Simulation summary

Formula; Symmetry; Case; Method; Remark; Result
hcp hafnium; P63/mmc, no. 194; (10-10)-plane biaxial strain: +0.5%; PET-MAD-S 1.6 (machine-learned potential); without LO-TO splitting; highest optical phonon frequency at Γ 106 cm^-1
orthorhombic NbNiB4; Cmmm, no. 65; -; PBEsol; -; "average DOS within approximately ±0.4 eV of the Fermi level 0.387 states/eV per atom; GH 138.8 GPa; E_VRH 356.8 GPa; Hill-averaged Poisson ratio 0.285; speed of sound (longitudinal, polycrystalline) 8.447 km/s; vt (polycrystal) 4.628 km/s"
tetragonal B2PAs; I-42d, no. 122; (100)-plane biaxial strain: +1.6%; HSE06; -; calculated energy band gap 1.61 eV
orthorhombic NbVPt8; Cmmm, no. 65; -; HSE06; -; average DOS within approximately ±0.2 eV of the Fermi level 0.555 states/eV per atom